Calculated properties

Compound	Space group	Functional	Remark	Result
AlGa₂AsTe₃	Cm, #8	PBEsol	-	VRH shear modulus G 24.32 GPa; isotropic Young's modulus in the Voigt–Reuss–Hill (VRH) scheme 60.91 GPa; VRH Poisson's ratio 0.252; v_L (polycrystal) 3.732 km/s; transverse acoustic velocity v_T in polycrystalline form 2.149 km/s; elastic-constant Debye temperature T_D 233.7 K
Sb₂SSe₂	R-3m, #166	rev-vdW-DF2	-	VRH shear modulus G 24.28 GPa; isotropic Young's modulus in the Voigt–Reuss–Hill (VRH) scheme 60.20 GPa; elastic stiffness c11 93.84 GPa; elastic stiffness c12 25.20 GPa; elastic stiffness c13 22.91 GPa; elastic stiffness c33 42.55 GPa
Fr₆H₂Br₃F	Cm, #8	PET-MAD-S 1.6 (machine-learned potential)	-	VRH shear modulus G 5.01 GPa; isotropic Young's modulus in the Voigt–Reuss–Hill (VRH) scheme 12.92 GPa; highest zone-center phonon frequency of the computed cell 464.5 cm^-1; formation energy referenced to the P-3m1 phases of Fr₃HF₂ and Fr₃HBr₂ 15.30 meV/atom; VRH Poisson's ratio 0.290; v_L (polycrystal) 1.744 km/s
MoTa₃As₃P	Cm, #8	PET-MAD-S 1.6 (machine-learned potential)	-	VRH shear modulus G 100.4 GPa; isotropic Young's modulus in the Voigt–Reuss–Hill (VRH) scheme 251.1 GPa; VRH Poisson's ratio 0.250; v_L (polycrystal) 5.197 km/s; transverse acoustic velocity v_T in polycrystalline form 3.001 km/s; elastic-constant Debye temperature T_D 388.5 K
SrLa2Sn2	P4/mbm	MACE-MPA-0 (machine-learned potential)	-	VRH shear modulus G 18.16 GPa; isotropic Young's modulus in the Voigt–Reuss–Hill (VRH) scheme 46.77 GPa; elastic stiffness c11 74.69 GPa; elastic stiffness c12 18.69 GPa; elastic stiffness c13 26.72 GPa; elastic stiffness c33 43.66 GPa
Si₂Se	P2₁/m, #11	BEEF-vdW	-	VRH shear modulus G 18.28 GPa; isotropic Young's modulus in the Voigt–Reuss–Hill (VRH) scheme 44.55 GPa; VRH Poisson's ratio 0.219
Ti₄CdMg₃N₈	P1, #1	PET-OMat-S+D3(BJ) (machine-learned potential)	-	VRH shear modulus G 49.88 GPa; isotropic Young's modulus in the Voigt–Reuss–Hill (VRH) scheme 133.9 GPa; highest zone-center phonon frequency of the computed cell 784.6 cm^-1; VRH Poisson's ratio 0.343; v_L (polycrystal) 7.218 km/s; transverse acoustic velocity v_T in polycrystalline form 3.530 km/s
In4Ga4P7As	Cm	PBEsol	-	VRH shear modulus G 38.94 GPa; isotropic Young's modulus in the Voigt–Reuss–Hill (VRH) scheme 98.96 GPa; VRH Poisson's ratio 0.271; empirically predicted hardness H_V 5.880 GPa
Hg₃MgS₃Se	R3m, #160	PET-MAD-S 1.6 (machine-learned potential)	-	VRH shear modulus G 14.45 GPa; isotropic Young's modulus in the Voigt–Reuss–Hill (VRH) scheme 39.72 GPa; elastic stiffness c11 76.11 GPa; elastic stiffness c12 43.00 GPa; elastic stiffness c13 37.97 GPa; elastic stiffness c33 84.12 GPa
ordered AlP₀.₄Sb₀.₆	Imm2, #44	PET-OMat-S (machine-learned potential)	-	VRH shear modulus G 34.00 GPa; isotropic Young's modulus in the Voigt–Reuss–Hill (VRH) scheme 85.63 GPa; highest zone-center phonon frequency of the computed cell 410.2 cm^-1; VRH Poisson's ratio 0.259; empirically predicted hardness H_V 5.134 GPa; v_L (polycrystal) 5.401 km/s
In₃YLa₂Se₆	C2/m, #12	PET-OMAD-S (machine-learned potential)	-	VRH shear modulus G 15.37 GPa; isotropic Young's modulus in the Voigt–Reuss–Hill (VRH) scheme 41.00 GPa; highest zone-center phonon frequency of the computed cell 162.5 cm^-1; formation energy referenced to the R-3m phases of YInSe₂ and LaInSe₂ 3.197 meV/atom; VRH Poisson's ratio 0.333; v_L (polycrystal) 3.305 km/s
SiGeBi₂Te₆	P31m, #157	BEEF-vdW	-	VRH shear modulus G 6.56 GPa; isotropic Young's modulus in the Voigt–Reuss–Hill (VRH) scheme 16.34 GPa; highest zone-center phonon frequency of the computed cell 382.9 cm^-1; VRH Poisson's ratio 0.246
Ga₃AlNPAs₂	Cm, #8	r2SCAN	-	VRH shear modulus G 58.22 GPa; isotropic Young's modulus in the Voigt–Reuss–Hill (VRH) scheme 145.3 GPa; formation energy referenced to the I-42m phases of Ga₄NPAs₂ and Al₄NPAs₂ -1.101 meV/atom; VRH Poisson's ratio 0.248; empirically predicted hardness H_V 8.791 GPa; v_L (polycrystal) 6.025 km/s
CoNi₃	P6₃/mmc, #194	EAM (force field)	-	VRH shear modulus G 72.28 GPa; isotropic Young's modulus in the Voigt–Reuss–Hill (VRH) scheme 189.4 GPa; elastic stiffness c11 295.6 GPa; elastic stiffness c12 144.3 GPa; elastic stiffness c13 88.20 GPa; elastic stiffness c33 272.7 GPa
Cd2SnSeS3	P1	PET-OMAD-S (machine-learned potential)	-	VRH shear modulus G 15.33 GPa; isotropic Young's modulus in the Voigt–Reuss–Hill (VRH) scheme 39.09 GPa; highest zone-center phonon frequency of the computed cell 331.9 cm^-1; formation energy referenced to the I-4 phases of Cd₂SnSe₄ and Cd₂SnS₄ 1.062 meV/atom; VRH Poisson's ratio 0.276; v_L (polycrystal) 3.203 km/s
Cu₄AgPt₃	Pmm2, #25	SevenNet-l3i5 (machine-learned potential)	-	VRH shear modulus G 45.18 GPa; isotropic Young's modulus in the Voigt–Reuss–Hill (VRH) scheme 124.6 GPa; highest zone-center phonon frequency of the computed cell 228.6 cm^-1; VRH Poisson's ratio 0.379; v_L (polycrystal) 4.068 km/s; transverse acoustic velocity v_T in polycrystalline form 1.799 km/s
SnMg₄Se₅	Imm2, #44	PET-OMat-S (machine-learned potential)	-	VRH shear modulus G 5.74 GPa; isotropic Young's modulus in the Voigt–Reuss–Hill (VRH) scheme 16.44 GPa; highest zone-center phonon frequency of the computed cell 295.2 cm^-1; VRH Poisson's ratio 0.432; v_L (polycrystal) 3.695 km/s; transverse acoustic velocity v_T in polycrystalline form 1.282 km/s
KAuTe2	P4/mbm	PET-OMAD-S (machine-learned potential)	-	VRH shear modulus G 9.03 GPa; isotropic Young's modulus in the Voigt–Reuss–Hill (VRH) scheme 23.66 GPa; elastic stiffness c11 23.34 GPa; elastic stiffness c12 12.44 GPa; elastic stiffness c13 16.46 GPa; elastic stiffness c33 76.40 GPa
Sn₂Au₂CuAg	Cmme, #67	PET-OMat-S (machine-learned potential)	-	VRH shear modulus G 20.58 GPa; isotropic Young's modulus in the Voigt–Reuss–Hill (VRH) scheme 57.11 GPa; VRH Poisson's ratio 0.388; v_L (polycrystal) 3.168 km/s; transverse acoustic velocity v_T in polycrystalline form 1.358 km/s; elastic-constant Debye temperature T_D 168.6 K
GaRhIrCa₂	C2, #5	PET-MAD-S 1.6 (machine-learned potential)	-	VRH shear modulus G 40.09 GPa; isotropic Young's modulus in the Voigt–Reuss–Hill (VRH) scheme 104.5 GPa; VRH Poisson's ratio 0.303; v_L (polycrystal) 4.420 km/s; transverse acoustic velocity v_T in polycrystalline form 2.350 km/s; elastic-constant Debye temperature T_D 286.3 K
Mg₃Se₂Te	Cm, #8	SevenNet-0 (machine-learned potential)	-	VRH shear modulus G 15.67 GPa; isotropic Young's modulus in the Voigt–Reuss–Hill (VRH) scheme 41.57 GPa; elastic stiffness c11 65.86 GPa; elastic stiffness c12 29.32 GPa; elastic stiffness c13 24.95 GPa; elastic stiffness c33 69.85 GPa
Sc5Ga2N7	C2/m	MACE-MPA-0 (machine-learned potential)	-	VRH shear modulus G 122.9 GPa; isotropic Young's modulus in the Voigt–Reuss–Hill (VRH) scheme 304.6 GPa; VRH Poisson's ratio 0.239; v_L (polycrystal) 8.487 km/s; transverse acoustic velocity v_T in polycrystalline form 4.971 km/s; elastic-constant Debye temperature T_D 737.3 K
SiSTe	P2₁/c, #14	PET-OMat-S+D3(BJ) (machine-learned potential)	-	VRH shear modulus G 13.81 GPa; isotropic Young's modulus in the Voigt–Reuss–Hill (VRH) scheme 31.81 GPa; VRH Poisson's ratio 0.151
Si₈C₂SnGe₅	Fmm2, #42	PET-MAD-S 1.6 (machine-learned potential)	-	VRH shear modulus G 55.50 GPa; isotropic Young's modulus in the Voigt–Reuss–Hill (VRH) scheme 138.9 GPa; highest zone-center phonon frequency of the computed cell 571.6 cm^-1; formation energy referenced to the P-4m2 phases of Si₄CGe₃ and Si₄CSn₃ 19.46 meV/atom; VRH Poisson's ratio 0.252; empirically predicted hardness H_V 8.381 GPa
In₃AgRh₂La₃	P-62m, #189	PET-MAD-S 1.6 (machine-learned potential)	-	VRH shear modulus G 30.36 GPa; isotropic Young's modulus in the Voigt–Reuss–Hill (VRH) scheme 80.27 GPa; elastic stiffness c11 103.7 GPa; elastic stiffness c12 52.77 GPa; elastic stiffness c13 62.70 GPa; elastic stiffness c33 116.5 GPa
Ag₄AuPd	C2/m, #12	EAM (force field)	-	VRH shear modulus G 36.84 GPa; isotropic Young's modulus in the Voigt–Reuss–Hill (VRH) scheme 100.6 GPa; VRH Poisson's ratio 0.366; v_L (polycrystal) 3.751 km/s; transverse acoustic velocity v_T in polycrystalline form 1.725 km/s; elastic-constant Debye temperature T_D 227.7 K
Sn₂Ag₃AuNi₆	P3m1, #156	r2SCAN	-	VRH shear modulus G 45.03 GPa; isotropic Young's modulus in the Voigt–Reuss–Hill (VRH) scheme 120.7 GPa; elastic stiffness c11 194.7 GPa; elastic stiffness c12 93.27 GPa; elastic stiffness c13 85.29 GPa; elastic stiffness c33 212.8 GPa
Ni₄RuSi₁₀	R-3m, #166	PET-OMat-S (machine-learned potential)	-	VRH shear modulus G 35.82 GPa; isotropic Young's modulus in the Voigt–Reuss–Hill (VRH) scheme 99.60 GPa; elastic stiffness c11 195.0 GPa; elastic stiffness c12 127.2 GPa; elastic stiffness c13 122.7 GPa; elastic stiffness c33 226.9 GPa
Hg₂OS	I-42d, #122	r2SCAN	-	VRH shear modulus G 8.15 GPa; isotropic Young's modulus in the Voigt–Reuss–Hill (VRH) scheme 23.61 GPa; elastic stiffness c11 80.16 GPa; elastic stiffness c12 70.39 GPa; elastic stiffness c13 72.77 GPa; elastic stiffness c33 84.90 GPa
ZnCaBa	I4mm, #107	PET-OMAD-S (machine-learned potential)	-	VRH shear modulus G 13.26 GPa; isotropic Young's modulus in the Voigt–Reuss–Hill (VRH) scheme 32.27 GPa; elastic stiffness c11 39.14 GPa; elastic stiffness c12 9.43 GPa; elastic stiffness c13 11.34 GPa; elastic stiffness c33 29.53 GPa
ScLaO₃	R-3, #148	MACE-MPA-0 (machine-learned potential)	-	VRH shear modulus G 48.63 GPa; isotropic Young's modulus in the Voigt–Reuss–Hill (VRH) scheme 129.3 GPa; elastic stiffness c11 211.4 GPa; elastic stiffness c12 111.5 GPa; elastic stiffness c13 82.30 GPa; elastic stiffness c33 174.1 GPa
Pt3NiAl4	P4/mmm	MACE-MPA-0 (machine-learned potential)	doubtful: it relaxed to a cell whose proportions differ from the given one's by over 8%	VRH shear modulus G 58.08 GPa; isotropic Young's modulus in the Voigt–Reuss–Hill (VRH) scheme 159.0 GPa; elastic stiffness c11 257.4 GPa; elastic stiffness c12 156.2 GPa; elastic stiffness c13 183.2 GPa; elastic stiffness c33 258.9 GPa